Calculated properties

Compound, Symmetry, System, Method, Reciprocal of the direction-averaged inverse hole effective mass [mₑ]
ZrGeSi2O8, P2/m, (100) in-plane biaxial strain of +1%, LDA, 1.678
InGaS2, P-6m2, -1.5% uniaxial strain along [1-100], vdW-DF-cx, 0.355
AlB3N2P2, P-6m2, -, r2SCAN+rVV10, 0.220
YInGa2Al2P6, Cm, -, LDA, 0.767